Crystal, Space group, Method, Bulk modulus [GPa]
Ta2MoO8, "Cmm2, no. 35", r2SCAN+rVV10, 228